DFT results

[DD-r2SCANH with spin-orbit coupling] La3AgSnS7 (lanthanum silver tin sulfide) (No. 173): smallest vertical gap relative to the band gap Eg, both from DD-r2SCANH = 0.14 eV
[DD-r2SCANH with spin-orbit coupling] anti-Ruddlesden-Popper Sr4Sb2O (I4/mmm): smallest vertical gap relative to the band gap Eg, both from DD-r2SCANH = 0.14 eV
[DD-r2SCANH with spin-orbit coupling] LuHf2TaO8 (P2): smallest vertical gap relative to the band gap Eg, both from DD-r2SCANH = 0.00 eV
[DD-r2SCANH with spin-orbit coupling] BaCu2ThSe4 (barium copper thorium selenide) (No. 12): smallest vertical gap relative to the band gap Eg, both from DD-r2SCANH = 0.27 eV
[DD-r2SCANH] Ti2O3(SO4) (Pna21): smallest vertical gap relative to the band gap Eg, both from DD-r2SCANH = 0.02 eV
[DD-r2SCANH with spin-orbit coupling] RbLaS2 (rubidium lanthanum sulfide) (No. 166): smallest vertical gap relative to the band gap Eg, both from DD-r2SCANH = 0.26 eV
[DD-r2SCANH with spin-orbit coupling] Mg2ZnBeSe4 (magnesium zinc beryllium selenide) (No. 82): smallest vertical gap relative to the band gap Eg, both from DD-r2SCANH = 0.00 eV
[DD-r2SCANH with spin-orbit coupling] BaTa2O6 (barium metatantalate) (No. 162): smallest vertical gap relative to the band gap Eg, both from DD-r2SCANH = 0.18 eV
[DD-r2SCANH with spin-orbit coupling] Zn3(SO4)2(TeO3) (P1): smallest vertical gap relative to the band gap Eg, both from DD-r2SCANH = 0.01 eV
[DD-r2SCANH] Be(BF4)2 (beryllium tetrafluoroborate) (No. 122): smallest vertical gap relative to the band gap Eg, both from DD-r2SCANH = 0.03 eV
[DD-r2SCANH with spin-orbit coupling] Li7Y3Ag2P6 (P31m): smallest vertical gap relative to the band gap Eg, both from DD-r2SCANH = 0.92 eV
[DD-r2SCANH with spin-orbit coupling] KBaAs (potassium barium arsenide) (No. 194): smallest vertical gap relative to the band gap Eg, both from DD-r2SCANH = 0.19 eV
[DD-r2SCANH with spin-orbit coupling] TlPaF6 (R-3m): smallest vertical gap relative to the band gap Eg, both from DD-r2SCANH = 0.02 eV
[DD-r2SCANH with spin-orbit coupling] CsLiCd3O4 (cesium lithium cadmium oxide) (No. 8): smallest vertical gap relative to the band gap Eg, both from DD-r2SCANH = 0.00 eV
[DD-r2SCANH with spin-orbit coupling] CsRbKTe3 (cesium rubidium potassium telluride) (No. 38): smallest vertical gap relative to the band gap Eg, both from DD-r2SCANH = 0.56 eV
[DD-r2SCANH with spin-orbit coupling] spinel zinc thioaluminate: smallest vertical gap relative to the band gap Eg, both from DD-r2SCANH = 0.00 eV
[DD-r2SCANH with spin-orbit coupling] Lu2NbO5(OH) (No. 7): smallest vertical gap relative to the band gap Eg, both from DD-r2SCANH = 0.21 eV
[DD-r2SCANH with spin-orbit coupling] Sr2ZrSnO6 (P21/c): smallest vertical gap relative to the band gap Eg, both from DD-r2SCANH = 0.06 eV
[DD-r2SCANH with spin-orbit coupling] BaPbHgF6 (barium lead mercury fluoride) (No. 156): smallest vertical gap relative to the band gap Eg, both from DD-r2SCANH = 1.29 eV
[DD-r2SCANH with spin-orbit coupling] Cs2CdBr2Cl2 (No. 139): smallest vertical gap relative to the band gap Eg, both from DD-r2SCANH = 0.17 eV
[DD-r2SCANH with spin-orbit coupling] B2 rubidium chloride: smallest vertical gap relative to the band gap Eg, both from DD-r2SCANH = 0.04 eV
[DD-r2SCANH] LiOCN (lithium cyanate) (No. 160): smallest vertical gap relative to the band gap Eg, both from DD-r2SCANH = 0.18 eV
[DD-r2SCANH with spin-orbit coupling] Lu2CI2 (R-3m): smallest vertical gap relative to the band gap Eg, both from DD-r2SCANH = 0.90 eV
[DD-r2SCANH with spin-orbit coupling] SnO2 (I4/m): smallest vertical gap relative to the band gap Eg, both from DD-r2SCANH = 0.17 eV
[DD-r2SCANH with spin-orbit coupling] Ba2PtO2 (I4/mmm): smallest vertical gap relative to the band gap Eg, both from DD-r2SCANH = 0.00 eV
[DD-r2SCANH with spin-orbit coupling] lanarkite (monobasic lead sulfate): smallest vertical gap relative to the band gap Eg, both from DD-r2SCANH = 0.19 eV
[DD-r2SCANH with spin-orbit coupling] Ba2HfZrO6 (barium hafnium zirconium oxide) (No. 225): smallest vertical gap relative to the band gap Eg, both from DD-r2SCANH = 0.00 eV
[DD-r2SCANH with spin-orbit coupling] BaP2N4 (No. 182): smallest vertical gap relative to the band gap Eg, both from DD-r2SCANH = 0.16 eV
[DD-r2SCANH with spin-orbit coupling] Ba2AlSbO6 (Fm-3m): smallest vertical gap relative to the band gap Eg, both from DD-r2SCANH = 0.00 eV
[DD-r2SCANH with spin-orbit coupling] sulvanite-type copper tantalum sulfide: smallest vertical gap relative to the band gap Eg, both from DD-r2SCANH = 0.53 eV
[DD-r2SCANH] LiSiBO4 (No. 152): smallest vertical gap relative to the band gap Eg, both from DD-r2SCANH = 0.03 eV
[DD-r2SCANH with spin-orbit coupling] Y3Bi4O8Cl5 (No. 99): smallest vertical gap relative to the band gap Eg, both from DD-r2SCANH = 1.00 eV